[r²SCAN+rVV10] Ca-Zr co-doped wurtzite AlN with 16.7% Ca and 16.7% Zr on the cation sites, (0001) film, ε_xx = ε_yy = +3%, single SQS cell (Al32Ca8Zr8N48), lowest unconstrained switching pathway found, 48 f.u. switched: volume per cation site (TS) = 24.86 Å3, c/a ratio in the transition-state geometry = 1.455, computed energy gap (at the transition state) = 2.16 eV
[r²SCAN+rVV10] antipolar Pbca-Hf0.5Zr0.5O2 with 6.25% of the host cations replaced by erbium and 1.56% of the oxygen sites left vacant to compensate, polar-phase (001) in-plane lattice, ε_∥ = 0%, this phase in its lowest-energy epitaxial orientation, single quasirandom Hf15Zr15Er2O63 supercell: volume per cation site = 33.76 Å3, mean in-plane stress (tensile positive) = 1.6 GPa